First-principles data

According to r²SCAN, RbAlSi in P4/nmm has a B<sub>0</sub> of 19 GPa.
According to LDA, GaTi<sub>36</sub>O<sub>18</sub> in P3m1 has a B<sub>0</sub> of 204 GPa.
At the r²SCAN level, LaZr<sub>2</sub>N<sub>4</sub> in Pnma shows a B<sub>0</sub> of 181 GPa.
According to r²SCAN+U, rhombohedral BaNiO3 (barium nickelate) in R-3m has a B<sub>0</sub> of 106 GPa.
At the r²SCAN level, RbNaDy<sub>2</sub>O<sub>4</sub> in P6<sub>3</sub>/mmc shows a B<sub>0</sub> of 90 GPa.
According to r²SCAN+rVV10, Ag(S<sub>8</sub>)<sub>2</sub>(AsF<sub>6</sub>) in C2/c has a B<sub>0</sub> of 14 GPa.
At the r²SCAN level, Bi<sub>2</sub>Sb<sub>2</sub>SiO<sub>8</sub> in Pcca shows a B<sub>0</sub> of 52 GPa.
According to r²SCAN, CuNi40IrTe32 in Pm has a B<sub>0</sub> of 56 GPa.